With DFT-HSE06, we obtain for the (11-20) surface of In3Te (R-3m) (8.2 Å film) a calculated energy band gap of 0.00 eV. With DFT-HSE06, we obtain for Ag2STe3Y2 (Cm) a calculated energy band gap of 1.20 eV. Calculations on Ba6SSe4 (C2/m) with DFT-PBEsol yield a calculated energy band gap of 0.00 eV. Calculations on HgPb2SnTe4 (P2/m) with DFT-PBEsol (remark: doubtful: the cells may differ in a second way, such as a distortion that only some of them made, so their differences needn't come from the stated change) yield a calculated energy band gap of 0.00 eV.